Calculations on Pd(In)× in InPd₂Zr₃ (No. 123) (24-atom supercell) with AM05 yield a density of states within about 0.4 eV of the Fermi energy of 1.033 states/eV per atom.

Calculations on NbRuSr₂O₆ (No. 225) with optB88-vdW yield a density of states within about 0.4 eV of the Fermi energy of 0.374 states/eV per atom, a spin polarisation near the Fermi level of -31.31 % and a largest local spin magnetic moment μ_spin of 0.613 μB.

With HSE06, we obtain for Ge(Nb) in 211 MAX phase AlNb₂C (1 of 16 replaced) a density of states within about 0.4 eV of the Fermi energy of 0.308 states/eV per atom.

Calculations on Al(Ge) in FeCu₂GeSe₄ (No. 42) (1 of 4 replaced) with PBEsol yield a density of states within about 0.4 eV of the Fermi energy of 0.425 states/eV per atom, a M_tot per cell of 0.002 μB and a largest local spin magnetic moment μ_spin of 3.080 μB.

With HISS, we obtain for V(Al)× in Al₂CuNi₃ (No. 65) (36-atom supercell) a density of states within about 0.4 eV of the Fermi energy of 0.279 states/eV per atom.

With GAM, we obtain for a neutral Zn-on-Mo antisite in MoPd6Zn (P4/mmm) (32-atom cell) a density of states within about 0.4 eV of the Fermi energy of 0.698 states/eV per atom.

Calculations on Cu substituting for Ir in Ca2RuIrSn4 (Amm2) (1 in 4) with HSE06 yield a density of states within about 0.4 eV of the Fermi energy of 0.349 states/eV per atom.

Calculations on Mg substituting for In (site 1 of 2) in Sc12TiIn3 (P4/mmm) (1 in 6) with HSE06 yield a density of states within about 0.4 eV of the Fermi energy of 1.014 states/eV per atom.

Calculations on ordered Zr₄Zn₀.₅Cd₁.₅O (No. 1) with PBEsol yield a density of states within about 0.4 eV of the Fermi energy of 0.805 states/eV per atom and a mixing enthalpy with respect to C2/m Zr₄Zn₂O and C2/m Zr₄Cd₂O of 12.83 meV atom⁻¹.

With HSE06, we obtain for Mo(Zr) (site 3 of 3) in Zr₅HfN₅ (No. 2) (1 of 15 replaced) a density of states within about 0.4 eV of the Fermi energy of 0.306 states/eV per atom.

With HSE06, we obtain for Os(Fe) in FeNb₅ (No. 123) (1 of 4 replaced) a density of states within about 0.4 eV of the Fermi energy of 0.791 states/eV per atom, a spin polarisation near the Fermi level of 7.44 %, a M_tot per cell of 1.402 μB and a largest local spin magnetic moment μ_spin of 2.684 μB.

With PBEsol, we obtain for Ag₃Sr₂BaO₆ (No. 12) (remark: doubtful: it relaxed to a cell whose proportions differ from the given one's by over 8%) a density of states within about 0.4 eV of the Fermi energy of 0.174 states/eV per atom, a VRH shear modulus G of 51.53 GPa, a polycrystalline Young's modulus (Hill) of 132.2 GPa, a Γ-point frequency of the computational cell's topmost phonon branch of 535.8 cm⁻¹, a mixing enthalpy with respect to P4/mmm SrAgO₂ and P4/mmm BaAgO₂ of 6.051 meV atom⁻¹ and a Poisson's ratio (Voigt–Reuss–Hill average) of 0.283.